DFT results

- YbVO3 (Pnma), (001) surface, 7.8 Å film: PBEsol ⟨d_NN⟩ 1.949 Å, geometric slab thickness excluding atomic radii 6.990 Å, minimum interatomic distance 1.756 Å
- orthorhombic Ca3Ag2Zn intermetallic (Cmmm), neutral Ag monovacancy, simulation box of 24 atoms: r2SCAN average outward displacement of the defect's nearest neighbors 0.002 Å, maximum host-atom displacement 0.037 Å
- hexagonal CaCuBi intermetallic (P6_3mc), (10-10) surface plane, 11.9 Å thick film: r2SCAN ionization potential 3.82 eV
- monoclinic ordered Ta0.5Nb0.5W0.5Mo1.5 (P2_1/m): vdW-DF2 theoretical bandgap energy 0.00 eV
- cubic BaPt4In intermetallic (F-43m), neutral In on the Ba site, 24 atoms per supercell, pure elements as reference: HSE06 (remark: doubtful: it includes the strain energy of another functional's geometry) defect formation enthalpy ΔH_f 1.69 eV
- monoclinic Zr2TiGa2 intermetallic (C2/m), Sc-for-Ti substitution, on 1 of 7 sublattice sites: vdW-DF-cx (remark: doubtful: it includes the strain energy of another functional's geometry) substitution energy E_sub 0.02 eV
- tetragonal ordered VCoSi0.5Ge0.5 (P-4m2): PBEsol (remark: doubtful) average high-frequency dielectric constant 28.17, orientationally averaged refractive index in the long-wavelength limit 5.308
- rhombohedral ordered Hg0.5Cd0.5S0.5Te0.5 (R3m): r2SCAN lattice parameter a 4.423 Å, cell length c 21.63 Å
- tetragonal VMn5Ga4 intermetallic (P4/mmm), (110) surface plane, 4.0 Å thick film: LDA (remark: doubtful) magnetic moment per atom 1.24 μB/atom
- rhombohedral Y4Zn3Sn intermetallic (R-3m), (10-10) surface plane, 5.8 Å thick film: PET-OMAD-S (machine-learned potential) surface energy γ 1.13 J m⁻²
- RePtFe2 (C2/m): PET-OMat-S (machine-learned potential) (remark: not the ground state) compression modulus 162 GPa
- trigonal SrMgAu2Ga2 intermetallic (P-3m1), In-for-Mg substitution, on 1 of 9 sublattice sites: LDA density of states within about 0.4 eV of the Fermi energy 0.389 states/eV per atom
- tetragonal WFr2OCl5(100) surface (I4mm), 14.3 Å thick film: r²SCAN+rVV10 E_vac − E_F 4.50 eV
- Heusler MnCo2Si (Fm-3m), Cr substituting for Co, 1 in 16: PET-OMat-S (machine-learned potential) substitution energy E_sub 0.37 eV
- Fr2NiCl6 (Fm-3m), neutral Cu interstitial, 36-atom cell: PBEsol total spin moment m_s of the cell 0.997 μ_B, maximum atom-resolved spin moment 0.541 μ_B
- tetragonal copper titanium antimonide CuTi2Sb3 (P-4m2), As-for-Sb substitution (5-fold site), on 1 of 12 sublattice sites: r2SCAN lattice parameter a 3.769 Å, cell length c 8.230 Å, average bond length at the dopant site (5 nearest neighbors) 2.729 Å, per-atom volume change ΔV/V_0 -1.375 %
- hexagonal yttrium platinum silicide Y2PtSi3 (P6/mmm), Ni-for-Pt substitution, on 1 of 4 sublattice sites: LDA density of states within about 0.4 eV of the Fermi energy 0.355 states/eV per atom
- rhombohedral CrSb3S8 (R-3m), 2D sheet, number of layers: 2: MS0 density of states within about 0.2 eV of the Fermi energy 0.262 states/eV per atom, spin polarization near the Fermi level -5.59 %, maximum atom-resolved spin moment 2.606 μ_B
- orthorhombic calcium magnesium sulfide CaMgS2(001) surface (Cmcm), 13.7 Å thick film: HSE06 theoretical lowest direct bandgap 4.251 eV
- hexagonal scandium iridium selenide Sc6IrSe2 (P-62m): r2SCAN lattice parameter a 7.469 Å, cell length c 3.758 Å, ρ 5.669 g/cm^3, ⟨d_NN⟩ 2.800 Å, average distance from Se to its 9 nearest neighbors 2.924 Å
- monoclinic sodium chromium fluoride Na2CrF4(010) surface (P2_1/c), 18.7 Å thick film: r²SCAN+rVV10 magnetic moment per atom 0.57 μB/atom
- orthorhombic Ni2TiTaSr2As4 (C222): r²SCAN+rVV10 atomic volume 20.2 Å³ per atom
- tetragonal ordered SrAu2In0.5Ga1.5 (P-4m2), neutral Sr monovacancy, simulation box of 30 atoms: r2SCAN average outward displacement of the defect's nearest neighbors -0.018 Å, maximum host-atom displacement 0.112 Å
- tetragonal rhenium iron silicide Re4FeSi3 (I4/mcm): r2SCAN ΔH_f -0.15 eV atom⁻¹
- tetragonal copper indium manganese selenide Cu2InMnSe4 (I-42m): r2SCAN lattice parameter a 5.733 Å, cell length c 11.39 Å
- tetragonal HfPdCu intermetallic (I4mm), (110) surface plane, 9.5 Å thick film: AM05 density of states within about 0.2 eV of the Fermi energy 0.500 states/eV per atom
- tetragonal strontium gallium oxide Sr3Ga2O6(101) surface (I4/mmm), 3.8 Å thick film: MS1 (remark: doubtful: it includes the strain energy of another functional's geometry) surface energy γ 0.78 J m⁻²
- TiRuSi (P-62m): SCAN (remark: doubtful: the average over energy may be far from the value at the Fermi level itself, and can even change the other way) density of states within about 0.4 eV of the Fermi energy 0.616 states/eV per atom
- orthorhombic YCu2Zn intermetallic (Pnma), (100) surface plane, 6.8 Å thick film: HSE06 (remark: doubtful: it includes the strain energy of another functional's geometry) surface energy γ 1.37 J m⁻²
- tetragonal scandium vanadium oxide Sc2VO5 (I-4): r²SCAN+rVV10 (remark: doubtful: it includes the strain energy of another functional's geometry) ΔH_f -3.46 eV atom⁻¹
- orthorhombic Zn2HgS2Te(100) surface (Imm2), 6.0 Å thick film: r2SCAN theoretical bandgap energy 1.92 eV
- tetragonal CuSr2O2ClI (I4mm): PBEsol single-crystal elastic constant C33 26.95 GPa, single-crystal elastic constant C44 16.86 GPa, polycrystalline Poisson's ratio ν (Hill average) 0.225, longitudinal sound velocity v_l (polycrystalline) 3.771 km s⁻¹, transverse wave speed c_T in a polycrystalline solid 2.246 km s⁻¹, θ_D from elastic constants 272.7 K